Crystal; Space group; Case; Theory; Result
bromoform (CHBr3); P63; -; LDA; computed minimum vertical band gap 3.603 eV
tetragonal Al₂GeS; I4̄2d; under an applied pressure of 4 GPa; HSE; me* 0.30 mₑ